Simulation summary

Au2PtCa2 (space group C2/m, No. 12) by DFT (r2SCAN) => ρλ along the worst axis 36.1 ×10⁻¹⁶ Ω m²
CaMgBi3 (space group Pbcm) by r2SCAN+rVV10 => ρλ along the worst axis 58.1 ×10⁻¹⁶ Ω m²
In3Ni2Zr3 (space group P-62m, No. 189) by DFT (r2SCAN) => ρλ along the worst axis 28.3 ×10⁻¹⁶ Ω m²
Cu4SrSb2 (space group R-3m, No. 166) by DFT (r2SCAN) => ρλ along the worst axis 30.8 ×10⁻¹⁶ Ω m²
Zn5Rh5Y2 (space group Pmmm, No. 47) by DFT (r2SCAN) => ρλ along the worst axis 27.3 ×10⁻¹⁶ Ω m²
Ga3Pt4Sr2As (space group P-4m2, No. 115) by DFT (r2SCAN) => ρλ along the worst axis 52.8 ×10⁻¹⁶ Ω m²
ScY2CaSe4 (space group P2/m, No. 10) by DFT (r2SCAN) => ρλ along the worst axis 18.1 ×10⁻¹⁶ Ω m²
ZnAu2Ca8 (space group Cm, No. 8) by DFT (r2SCAN) => ρλ along the worst axis 39.9 ×10⁻¹⁶ Ω m²